rev-vdW-DF2 gives FeCoNi$_{2}$ intermetallic (space group Pmmm, no. 47) (remark: not the ground state) a net magnetic moment μ of 0.00 μB per atom.
r2SCAN meta-GGA gives MnCoPtNi (space group Pmmm) an electronic density of states near the Fermi level (within about 0.2 eV) of 0.551 states/eV per atom, a mean carrier speed at the Fermi energy of 5.040 10⁵ m/s, a spin polarisation of the electronic states near the Fermi level of -33.33 % and a largest atomic spin magnetic moment of 3.765 μ_B.